Within SCAN+rVV10, the (100) surface plane of Zr₂Rh₂Ag in P4/mbm (3.7-Å-thick slab) is found to have a work function Φ of 4.00 eV.
Within r2SCAN, the (100) surface plane of LaCuIn₃ in I4mm (6.8-Å-thick slab) is found to have a work function Φ of 3.88 eV.
Within r2SCAN, the (100) surface plane of U₂Ru₂Sn in P4/mbm (7.5-Å-thick slab) is found to have a work function Φ of 3.20 eV.
Within PBEsol, the (110) surface plane of MoRh₄ in I4/m (4.3-Å-thick slab) is found to have a work function Φ of 4.66 eV.
The (0001) surface plane of Au₂Bi₃ in P6₃/mmc (13.3-Å-thick slab) was studied in PBEsol, where its work function Φ equals 4.18 eV.
Within PBEsol, a thin film exposing the (001) face of Sc₂GaSn₃ (about 8 Å thick, orientation given in the ordered crystal's axes, with aluminum in place of the outermost tin) is found to have a work function Φ of 3.59 eV.
The (100) surface plane of YCo₂Si₂ in I4/mmm (3.8-Å-thick slab) was studied in PBEsol, where its work function Φ equals 4.27 eV.
Within HISS, a thin film exposing the (100) face of MgLaIrGe₂ (~12 Å thick, outermost La replaced by Y) is found to have a work function Φ of 3.88 eV.
Within r2SCAN, the (010) surface of Au4Al in Cmmm (4.9 Å film) is found to have a work function Φ of 4.75 eV.
The (11-20) surface of HfTi3Bi2P2 in P3m1 (5.5 Å film) was studied in PBEsol, where its work function Φ equals 4.25 eV.
The (10-10) surface plane of LiYCu₂P₂ in P-3m1 (10.2-Å-thick slab) was studied in optB88-vdW, where its work function Φ equals 4.49 eV.
The (100) surface plane of Sn₂HgBi₂ in P-1 (8.8-Å-thick slab) was studied in HSE06, where its work function Φ equals 4.30 eV.
The (110) surface plane of CaTcF₆ in Fm-3m (8.8-Å-thick slab) was studied in mBEEF, where its work function Φ equals 5.48 eV.
Within MS-PBEl, the (11-20) surface of Ba3As in R-3m (9.2 Å film) is found to have a work function Φ of 2.14 eV.
Within TM, the (110) surface plane of Fe₄Ir in I4/m (13.7-Å-thick slab) is found to have a work function Φ of 4.07 eV.
Within LDA, the (001) surface of NiBi2 in Pa-3 (9.7 Å film) is found to have a work function Φ of 4.11 eV.